Within optB88-vdW, orthorhombic Ru4Sr2Si2AsP (space group No. 38) (-3% uniaxial strain along [010], other dimensions held) is found to have a calculated Eg of 0.00 eV.
Within DFT-LDA, tetragonal Ga2Ti6C (space group No. 123) (remark: doubtful: it includes the strain energy of another functional's geometry) is found to have a heat of formation of -0.51 eV atom⁻¹.
Within rVV10, triclinic Ge3Se2S (space group No. 2) (remark: doubtful: it relaxed to a cell whose proportions differ from the given one's by over 8%) is found to have a bulk elastic modulus of 31 GPa.
Within r²SCAN, AuCl (space group I41/amd) (-1.5% biaxial strain in the (001) plane) (remark: doubtful) is found to have a mean nearest-neighbor separation of 2.308 angstrom, a shortest Au–X distance (X in the first shell) of 2.308 angstrom and a largest Au–ligand distance in the first coordination shell of 2.308 angstrom.
half-Heusler PbPtZr was studied in MS1, where its me* equals 0.84 m0.
Within LAK, trigonal Mg2SiO4 (space group No. 164) (remark: doubtful: it includes the strain energy of another functional's geometry) is found to have a heat of formation of -3.06 eV atom⁻¹. As measured, Mg2SiO4 (forsterite, Pnma) has a formation enthalpy of -2174.4 kJ/mol (298 K, assessed for consistency with phase equilibria).
tetragonal Mg2K2AsP (space group No. 99) (1 + 1 superlattice) was studied in GGA-PBEsol, where its ⟨ε∞⟩ equals 6.504, its average lattice thermal conductivity at 300 K equals 3.594 W m-1 K-1, its phonon thermal conductivity κph in the plane normal to c at 300 K equals 4.577 W m-1 K-1, its κL,c(300 K) equals 1.626 W m-1 K-1, its average κL at 300 K (isotopically pure) equals 3.642 W m-1 K-1 and its static refractive index n(0) averaged over directions equals 2.550.
Within r²SCAN, cubic MgBa3O (space group No. 221) is found to have a cell volume per atom of 35.0 Å³/atom.
Within r²SCAN-L, monoclinic GaBAsSb (space group No. 9) is found to have a cell volume per atom of 20.3 Å³/atom.
BaSrNb2O6 (space group Fm-3m) (at 5 GPa) was studied in HSE, where its minimum optical phonon frequency ω_min at the Γ point (imaginary modes negative) equals 99.16 1/cm.
Within GGA-PBEsol, monoclinic WP2 (+1.5% uniaxial strain along [100]) is found to have a N(E) within ~0.2 eV of EF of 0.289 states/eV per atom, an E_strained − E_unstrained of 4.022 meV atom⁻¹ and a tension-positive uniaxial stress of 5.786 GPa.
Within HSE, orthorhombic GaIn2AsSb2 (space group No. 44) (remark: doubtful: it includes the strain energy of another functional's geometry) is found to have a heat of formation of -0.25 eV atom⁻¹.
AuCu3-type Tl3Y was studied in r²SCAN (remark: without LO-TO splitting), where its top zone-centre optical mode equals 125 1/cm.
monoclinic AgLi3Br3I (space group No. 8) was studied in r²SCAN, where its calculated minimum vertical band gap equals 3.692 eV.
Mg2HfO4 (space group Pbam) was studied in vdW-DF-cx, where its calculated minimum vertical band gap equals 4.294 eV.
Within optB88-vdW, Zr8CuAgGa2 (space group P422) is found to have a N(E) within ~0.4 eV of EF of 1.146 states/eV per atom.
Within DFT-LDA, orthorhombic Zn2Mg2S3Te (space group No. 38) is found to have a calculated Eg of 0.80 eV.
Within r²SCAN, Cu2InBSe4 (space group I-4) is found to have a me* of 0.11 m0.
cubic Pb3P4 (space group No. 215) was studied in HSE, where its calculated Eg equals 0.50 eV.
Within GGA-PBEsol, Co4Ga3Ge (space group P4/mmm) is found to have a C13 of 165.0 GPa, a C33 of 245.3 GPa, a C44 of 78.17 GPa, a max. atomic spin moment ms of 0.579 μ_B, a νH of 0.356 and an aggregate compressional wave velocity VP of 5.439 km/s.
Within GGA-PBEsol, monoclinic In2S3 (space group No. 12) (+3% biaxial strain in the (001) plane) is found to have an E_strained − E_unstrained of 12.49 meV atom⁻¹ and a mean biaxial stress (tension positive) of 2.748 GPa.
tetragonal ordered Sr0.75Ca0.25Br2 (space group No. 139) (+1.5% uniaxial strain along [001]) was studied in GGA-PBEsol (remark: without LO-TO splitting), where its top zone-centre optical mode equals 154 1/cm.
Within GGA-PBEsol, tetragonal Os2LaSi2 (space group No. 139) is found to have a cell volume per atom of 17.5 Å³/atom.
GeSi5 (space group P3m1) (-1.5% biaxial strain in the (0001) plane) was studied in PET-OMAD-S (machine-learned potential), where its E_strained − E_unstrained equals 5.468 meV atom⁻¹ and its mean biaxial stress (tension positive) equals -2.916 GPa.
cubic AlCoPtTi (space group No. 216) was studied in HSE (remark: not the ground state), where its cell volume per atom equals 14.0 Å³/atom.
tetragonal Sn4PtPd (space group No. 123) was studied in MACE-MPA-0 (machine-learned potential), where its C44 equals 15.30 GPa, its νH equals 0.375, its aggregate compressional wave velocity VP equals 3.416 km/s, its shear sound speed (polycrystalline) equals 1.527 km/s and its Debye temperature ΘD from the average sound velocity equals 178.6 K.
Within HSEsol+SOC, orthorhombic CuIrZr (space group No. 63) is found to have a N(E) within ~0.2 eV of EF of 0.449 states/eV per atom.
Fe2AlGa3O8 (space group R-3m) was studied in MACE-MPA-0 (machine-learned potential) (remark: not the ground state), where its GH equals 54.86 GPa, its Hill Young's modulus EH equals 148.4 GPa, its C11 equals 260.9 GPa, its C12 equals 135.1 GPa, its C13 equals 109.4 GPa and its C33 equals 283.7 GPa.
Within r²SCAN, tetragonal Al4CuRu (space group No. 124) (remark: doubtful) is found to have a minimum optical phonon frequency ω_min at the Γ point (imaginary modes negative) of 78.03 1/cm.
Within GGA-PBEsol, tetragonal ordered In0.5Al0.5P (space group No. 115) (remark: without LO-TO splitting) is found to have a top zone-centre optical mode of 422 1/cm.
tetragonal La2MgSiO6 (space group No. 87) was studied in GGA-PBEsol (remark: without LO-TO splitting), where its top zone-centre optical mode equals 762 1/cm.
orthorhombic Ga2Al2P3As (space group No. 42) was studied in GW (G₀W₀@r²SCAN), where its calculated Eg equals 2.28 eV.